r²SCAN run on ScWO4 (space group Cmmm, orthorhombic), lattice parameters set to DyWO4 values (remark: doubtful: the cells may be in different spin or electronic states, so their differences needn't come from the stated change) finished: calculated Eg = 0.00 eV
TASK run on RbCN (space group Pmmn, orthorhombic), lattice parameters set to KCN values finished: calculated Eg = 6.27 eV
r2SCAN-L run on LaLu3S4F4 (space group Imm2, orthorhombic) finished: calculated Eg = 2.48 eV
optB88-vdW run on LaCoAl5 (space group P4/mmm, tetragonal), pressurized to 6 GPa finished: calculated Eg = 0.00 eV
HSE06 run on RbIn2BiI6 (space group R3, rhombohedral) finished: calculated Eg = 2.49 eV
M06-SX run on MgHgS2 (space group Pmn2_1, orthorhombic) finished: calculated Eg = 2.05 eV
GGA-PBEsol run on CsZnP (space group P6_3/mmc, hexagonal) finished: calculated Eg = 0.38 eV
GGA-PBEsol run on YGa2Ge2 (space group I4/mmm, tetragonal) finished: calculated Eg = 0.00 eV